First-principles data

Q: What does HSE06 give for an N dangling bond (backed by two Si) near the interface of Si3N4 on Si(001) (3.0 Å into the amorphous Si3N4 from interface 1, total charge 0, reaction: N-H + H′2 → N-H′ + HH′) (remark: one path at one site in one model; the products have a lower arrangement; not checked against measurements)?
A: The final-state energy relative to the isolated neutral passivated site and gas-phase H₂ is 0.77 eV.